DFT results

Formula, Symmetry, System, Theory, Remark, Result
La3BiO, R-3m, "W substituting for Bi, 1 in 7", optPBE-vdW, doubtful: it includes the strain energy of another functional's geometry, ΔE_sub 3.2 eV
TiPdNiAu(100) surface, I-4m2, 9.6 Å thick film, MS-B86bl, -, E_vac − E_F 4.3 eV
TaPd₉Ga₂, I4/mmm, -, DFT (r2SCAN), -, cell volume per atom 15 Å^3/atom
NbWO₅, C2/c, -, hybrid DFT (HSE06), -, "near-Fermi-level density of states (DOS, window half-width ≈ 0.4 eV) 0.310 states/eV per atom"
MoCrPt₁₄, P4/mmm, "neutral platinum vacancy (site 4 of 5), pure-element reservoirs, 32-atom supercell", DFT (PBEsol), -, formation energy 1.4 eV
Fe2Co5Ni4Pd, C2/m, -, PET-OMat-S (machine-learned potential), -, polycrystalline transverse sound velocity 3.007 km/s; Debye temperature Θ_D from the average sound velocity 444.1 K
TaN, P6₃/mmc, -, HSE12s, -, "near-Fermi-level density of states (DOS, window half-width ≈ 0.4 eV) 0.123 states/eV per atom"
SrMgAg(100) surface, P4/nmm, 4.5 Å thick film, DFT (PBEsol), -, E_vac − E_F 2.6 eV
In₃Al₂N₃P₂(010) surface, Cm, 3.6 Å thick film, DFT (PBEsol), -, γ_surf 0.7 J m⁻²
Sr₂Rh₄PdSb₃, P-4m2, "neutral strontium vacancy, 30-atom simulation cell", hybrid DFT (HSE06), -, "near-Fermi-level density of states (DOS, window half-width ≈ 0.4 eV) 0.546 states/eV per atom"
PdNiSn₂, P4mm, -, vdW-DF2, -, cell volume per atom 21 Å^3/atom
AlTiSiN, P63mc, -, MACE-MPA-0 (machine-learned potential), doubtful: it relaxed to a cell whose proportions differ from the given one's by over 8%, lowest zone-center optical phonon frequency (negative if imaginary) 27.36 cm⁻¹
Ni₅Sn, Cmmm, -, DFT (r2SCAN), -, "near-Fermi-level density of states (DOS, window half-width ≈ 0.2 eV) 0.985 states/eV per atom; spin polarization P close to the Fermi level -59.97 %; largest atomic spin magnetic moment 0.472 μB"
Mg₂ScZn, F-43m, "neutral magnesium vacancy (next to 4 Mg and 4 Zn), pure-element reservoirs, 32-atom supercell", r²SCAN+D3(BJ), doubtful, formation energy 1.0 eV
MgVRu₂, P4/mmm, -, DFT (r2SCAN), -, unit-cell edge length a 2.997 Å; c-axis length 6.268 Å
CuAlSe2, R3m, "(11-20) surface, 9.9 Å film", hybrid DFT (HSE06), -, electron affinity χ 4.3 eV
MgIn₃Ga₂O₈, Imm2, -, SevenNet-0 (machine-learned potential), -, cell volume per atom 13 Å^3/atom
BaSrZnAs₂, Cmc2₁, "neutral arsenic vacancy (8-fold site), 30-atom simulation cell", vdW-DF-C09, "doubtful: a missing or small moment may come from starting with too little spin, or none", calculated widest band gap in the vicinity of the Fermi level 0.572 eV; calculated energy gap between occupied and unoccupied states 0.000 eV
SrPdSb, P-6m2, "(11-20) surface, 4.5 Å film", DFT (r2SCAN), -, mean NN distance 2.736 Å; z_max − z_min of the slab's atomic positions 3.147 Å; shortest interatomic distance 2.585 Å
GaAl2As2Sb, Imm2, -, DFT (LDA), -, hole effective mass m_h* harmonically averaged over directions 0.151 m_e
Rh3Pt, I4/mmm, "(100) surface, 7.6 Å film", DFT (PBEsol), -, γ_surf 2.7 J m⁻²
BaCdOPo(11-20) surface, P6₃mc, 4.5 Å thick film, hybrid DFT (HSE06), -, electron affinity χ 2.2 eV
AgAlS₂, P3m1, "cobalt at the silver position, 11.1% Co doping", DFT (PBEsol), -, calculated energy gap between occupied and unoccupied states 0.299 eV
Co₃Ni(100) surface, Pmmn, 11.9 Å thick film, DFT (PBEsol), -, "near-Fermi-level density of states (DOS, window half-width ≈ 0.2 eV) 0.841 states/eV per atom; spin polarization P close to the Fermi level -62.16 %; largest atomic spin magnetic moment 1.777 μB"
IrRh₂In₄(10-11) surface, R-3m, 3.8 Å thick film, SCAN+rVV10, -, E_vac − E_F 4.0 eV
Sr₂CaI₆, C2/m, -, r²SCAN+D3(BJ), -, formation energy per atom -2.2 eV atom⁻¹
K₂LiRhF₆, Fm-3m, -, SevenNet-0 (machine-learned potential), -, cell volume per atom 14 Å^3/atom
HfO₂, Pbcn, "nitrogen at the oxygen position, on 1 of 16 sublattice sites", MS0, -, total spin moment m_s of the cell 1 μB; largest atomic spin magnetic moment 0.538 μB
Cs₃RbRhO₄, Cm, -, M06-SX, doubtful: it includes the strain energy of another functional's geometry, excess enthalpy over a mechanical mixture of C2/m Cs₄RhO₄ and C2/m Rb₄RhO₄ 3.326 meV per atom
TiS, P-6m2, "iodine at the sulfur position, on 1 of 27 sublattice sites", DFT (r2SCAN), -, "near-Fermi-level density of states (DOS, window half-width ≈ 0.4 eV) 0.302 states/eV per atom"
AuN₂Se, P-1, -, r²SCAN+D3(BJ), doubtful, CBM effective mass 0.87 m_e
TaMoS3Te, Pm, "As substituting for S (site 1 of 6), 1 in 12", HSE06+D3(BJ), -, ΔE_sub 2.1 eV